First-principles data

Compound; Symmetry; Case; experiment; Theory; Ionization potential [eV]
rhombohedral Rb4MgCl6(11-20); R-3c; -; -; r2SCAN+rVV10; 6.15
4H-ZnS(11-20); P6_3mc; -; ZnS (phase not stated): ionisation energy 7.5 eV (photothreshold); r2SCAN; 6.39
Ca3Mo2O7; Cmc21; (100) surface; -; r2SCAN; 2.06
rock-salt PbTe(100); Fm-3m; -; PbTe (Fm-3m): ionisation energy 5 eV (photoemission threshold); r2SCAN; 4.76
rhombohedral Ba3In4O9(01-12); R32; -; -; r2SCAN; 4.30
cubic BaIn(110); Pm-3m; -; -; r2SCAN; 2.87
monoclinic Li4Sr3Si2N6(11-2); C2/m; -; -; r2SCAN+rVV10; 2.66
monoclinic GaAlTe3(010); Cc; -; -; r2SCAN; 5.19
K2AgVS4; Fddd; (001) surface; -; r2SCAN; 4.81
HgO2; C2/m; (11-1) surface; -; r2SCAN; 5.14
Ra2Y2O5; Pbam; (010) surface; -; r2SCAN; 4.08
rhombohedral TiTa3O6(10-11); R-3; -; -; r2SCAN+rVV10; 4.40
pyrite-type MgSe2(100); -; -; -; r2SCAN; 5.67
monoclinic GaAl2Te3(20-1); C2/m; -; -; r2SCAN+rVV10; 5.20
Ba2Ag2Te3; C2/m; (10-1) surface; -; r2SCAN; 4.30
Zn2HfO4; P4122; (100) surface; -; r2SCAN; 6.18